Task: estimate the PBEsol on r2SCAN+rVV10 geometries result for a shorted capacitor of polar (Pca21) Hf0.5Zr0.5O2 (001) between Ti-ended TiN(111) electrodes (8 cation planes thick, ordered alloy, rock-salt TiN strained to fit the film, abrupt single-domain model, polarization counted from cubic fluorite, with 1/2 O removed and 1/2 F added for each outermost cation at its top interface, polarized away from the top interface) (remark: not checked against measurements; the film became distorted at an interface).
Answer: out-of-plane electric field in the film (negative when opposite to the polarization) -2.6 MV/cm

Task: estimate the PBEsol on r2SCAN+rVV10 geometries result for (001)-oriented polar orthorhombic Hf0.5Zr0.5O2 (space group Pca2_1) between short-circuited (111)-oriented silver electrodes (thickness = 8 cation planes, ordered alloy configuration, misfit strain applied to the fcc Ag electrodes, abrupt interfaces and a single domain assumed, polarization w.r.t. nonpolar cubic fluorite) (remark: not checked against measurements).
Answer: out-of-plane electric field in the film (negative when opposite to the polarization) 2.9 MV/cm

Task: estimate the PBEsol on r2SCAN+rVV10 geometries result for (001)-oriented polar orthorhombic ZrO2 (space group Pca2_1) between short-circuited (110)-oriented molybdenum electrodes (8 cation planes (abrupt, single domain), bcc molybdenum strained to the film, P with respect to cubic fluorite, 1/2 O vacancy and 1/2 F addition per outermost cation at the top interface, P pointing toward the top interface) (remark: not checked against measurements).
Answer: out-of-plane electric field in the film (negative when opposite to the polarization) 0.8 MV/cm